DFT results

Crystal, Theory, Result
O2 on Pd(111) in the presence of 1/4 ML of O adatoms, PET-MAD (a learned potential), activation energy for O2 dissociation 0.00 eV; dissociative ΔE_ads of O2 -3.01 eV
O2 on a one-atom-thick Pd overlayer on Pt(111) with 3/8 ML of O adatoms at sites away from the pair, PET-MAD (a learned potential), activation energy for O2 dissociation 0.00 eV; dissociative ΔE_ads of O2 -2.55 eV
O2 on monolayer rhenium supported on osmium (0001) at a strain of -4.5% and an oxygen coverage of 1/2 monolayer, PET-MAD (a learned potential), activation energy for O2 dissociation 0.00 eV; dissociative ΔE_ads of O2 -7.36 eV
"O2 on Co(0001), bare", the mean of r2SCAN and BEEF-vdW, activation energy for O2 dissociation 0.00 eV; dissociative ΔE_ads of O2 -4.85 eV; work function Φ before O2 reaches the surface 5.04 eV
O2 on a one-atom-thick W overlayer on Re(0001) in the presence of 1/4 ML of O adatoms, HSE06 (our DFT code), activation energy for O2 dissociation 0.15 eV; dissociative ΔE_ads of O2 -8.88 eV; work function Φ before O2 reaches the surface 5.04 eV
O2 on monolayer ruthenium supported on rhenium (0001) at a strain of +3% and an oxygen coverage of 3/4 monolayer, PET-MAD (a learned potential), activation energy for O2 dissociation 0.00 eV; dissociative ΔE_ads of O2 -5.01 eV
O2 on 3/4 ML O/Os(0001) under -1.25% lattice strain, r2SCAN (VASP), activation energy for O2 dissociation 0.91 eV; dissociative ΔE_ads of O2 -2.21 eV; work function Φ before O2 reaches the surface 6.08 eV
O2 on 3/4 ML O/Tc(0001) under -4.8% lattice strain, PET-MAD (a learned potential), activation energy for O2 dissociation 0.00 eV; dissociative ΔE_ads of O2 -7.45 eV
"O2 on a monolayer of Au on Nb(110) at +6.3% strain, with oxygen at 1/4 ML", PET-MAD (a learned potential), activation energy for O2 dissociation 0.00 eV; dissociative ΔE_ads of O2 -7.32 eV
O2 on 3/4 ML O/Ru(0001) under -3% lattice strain, the mean of r2SCAN and BEEF-vdW, activation energy for O2 dissociation 0.78 eV; dissociative ΔE_ads of O2 -2.18 eV; work function Φ before O2 reaches the surface 6.55 eV
O2 on Zr(0001) in the presence of 3/4 ML of O adatoms, PET-MAD (a learned potential), activation energy for O2 dissociation 0.00 eV; dissociative ΔE_ads of O2 -13.1 eV
"O2 on a monolayer of Rh on Ir(111), with oxygen at 1/2 ML", PET-MAD (a learned potential), activation energy for O2 dissociation 0.00 eV; dissociative ΔE_ads of O2 -3.70 eV
"O2 on a monolayer of Zn on Co(0001), bare", PET-MAD (a learned potential), activation energy for O2 dissociation 0.00 eV; dissociative ΔE_ads of O2 -5.04 eV
O2 on a one-atom-thick Rh overlayer on Pt(111) in the presence of 1/4 ML of O adatoms, PET-MAD (a learned potential), activation energy for O2 dissociation 0.00 eV; dissociative ΔE_ads of O2 -5.83 eV
O2 on monolayer osmium supported on copper (111) at a strain of +4% and an oxygen coverage of 3/4 monolayer, the mean of r2SCAN and BEEF-vdW, activation energy for O2 dissociation 0.99 eV; dissociative ΔE_ads of O2 -2.73 eV; work function Φ before O2 reaches the surface 6.42 eV
O2 on monolayer osmium supported on nickel (111) at a strain of +7% and an oxygen coverage of 3/4 monolayer, the mean of r2SCAN and BEEF-vdW, activation energy for O2 dissociation 0.95 eV; dissociative ΔE_ads of O2 -2.16 eV
"O2 on a monolayer of Zn on Ru(0001) at -3% strain, with oxygen at 1/4 ML", BEEF-vdW (Quantum ESPRESSO), activation energy for O2 dissociation 0.00 eV; dissociative ΔE_ads of O2 -3.84 eV; work function Φ before O2 reaches the surface 5.82 eV
"O2 on W(110), with oxygen at 3/4 ML", PET-MAD (a learned potential), activation energy for O2 dissociation 0.00 eV; dissociative ΔE_ads of O2 -8.76 eV
"O2 on a one-atom-thick Zn overlayer on Os(0001) (strained by -4.9%, no coadsorbates)", the mean of r2SCAN and BEEF-vdW, activation energy for O2 dissociation 0.097 eV; dissociative ΔE_ads of O2 -3.32 eV; work function Φ before O2 reaches the surface 4.72 eV
O2 on K(110) at zero precoverage, PET-MAD (a learned potential), activation energy for O2 dissociation 0.00 eV; dissociative ΔE_ads of O2 -7.57 eV